Crystal & System & Functional & Length of the new silicon–fluorine bond in the reaction product [Å] & Length of the new oxygen–hydrogen bond in the reaction product [Å] \\
\hline
α-cristobalite SiO2(101) with 4.9 Si-H per nm² & etch step (*O)3SiH + HF(g) → (*O)2SiHF + *OH (HF breaking the Si-O back bond), 1.63 nm² cell & r2SCAN+rVV10 & 1.59 & 0.96 \\